Simulation summary

1. barium tetragermanate-type BaSi4O9 (space group P321): DFT-r2SCAN (remark: signs depend on the cell's orientation) electronic contribution to the Pockels coefficient r11 0.21 pm/V, electronic contribution to the Pockels coefficient r41 0.00 pm/V